r2SCAN+rVV10 gives a (001)-oriented SrMoO₃/P4mm-PbZr₀.₅Ti₀.₅O₃/SrMoO₃ heterostructure with SrO-terminated electrodes under short-circuit boundary conditions (17 cation planes thick, ending in (Zr,Ti)O2, ordered alloy, cubic perovskite SrMoO3 strained to fit the film, abrupt single-domain model) (remark: not checked against measurements) an out-of-plane strain in the film's middle (relative to the bulk at the same in-plane lattice) of -1.3 % and a mean out-of-plane polar cation-anion offset in the bulk of 0.42 Å. HSE06-D3(BJ)//r2SCAN+rVV10 predicts that the reaction Zr* + 4 F* + 4 Si(CH3)3(OCH3)(g) → Zr vacancy + Zr(OCH3)4(g) + 4 SiF(CH3)3(g) at a top Zr atom (originally bonded to already come out onto the surface, 6.4 Å from its site, and has 6 F) on fluorinated monoclinic ZrO2(-111), with 18.0 F per nm² (in a rebuilt form of the surface, 1.33 nm² cell) (remark: r2SCAN+rVV10 missed its lab check on which materials etch; the surface has many rebuilt forms, and lower ones may exist; the surface is metastable, as it has a lower form) has an overall reaction energy per atom removed of 2.16 eV. HSE gives a Si vacancy near the interface of Si3N4 on Si(001) (5.5 Å into the Si from interface 2, at a site bonded to 4 Si) (remark: one site in one model; this method missed its lab check) a vertical level above valence band of Si (charge 0 to -1) of 1.26 eV, a relaxation energy after the vertical transition (charge 0 to -1) of 0.19 eV, a vertical level above valence band of Si (charge -1 to 0) of 0.84 eV, a relaxation energy after the vertical transition (charge -1 to 0) of 0.23 eV and a mass-weighted displacement ΔQ between the charge states (0/-1) of 2.5 amu^½ Å. harmonic transition-state theory on optB88-vdW//rev-vdW-DF2 predicts that the surface reaction CH₃CH₂CH₂_ads → CH₃CHCH₂_ads + H_ads on single-crystal Ir(211) (remark: the same calculation in rev-vdW-DF2 missed its lab check on barriers) has a log10 of the forward rate constant in s⁻¹ (200 °C) of 10.1, a log10 of the forward rate constant in s⁻¹ (300 °C) of 10.6, a log10 of the forward rate constant in s⁻¹ (400 °C) of 10.9 and a log10 of the backward rate constant in s⁻¹ (300 °C, per site at unit coverages) of 3.7. ωB97M-V//ωB97X-D3(BJ) gives the exit-channel complex of the gas-phase MoO₂Br₂ + Al(C₂H₅)₃ → MoO₂(C₂H₅)Br + Al(C₂H₅)₂Br ligand exchange (singlet state) (remark: not checked against measurements) an enthalpy at 298 K relative to the separated reactants of -169.8 kJ/mol. r²SCAN gives an O₂ molecule at an interstitial site in amorphous InGaZnO with an In:Ga:Zn ratio of 5:1:6 (site next to a void, relaxing at q = 0 to triplet O₂ with one O–In bond of 2.60 Å and no metal bond on the other O) (remark: a learned potential made the glass; not checked against measurements, and a related check on crystals missed; one site in one model; in a larger cell the conduction band may take its electrons) an effective correlation energy U of 0.38 eV. r2SCAN+rVV10 predicts that iPrOH adsorbed on a free sheet of graphene (coverage 0.77 per nm², intact) has a net Bader charge on the adsorbate of 0.00 e and a work function change on adsorption of -0.25 eV. rev-vdW-DF2 predicts that the elementary step CH₂CH* + O* → CH₂C* + OH* on Cu(111) (remark: this method missed its lab check) has an activation barrier from the separately adsorbed reactants of 0.91 eV.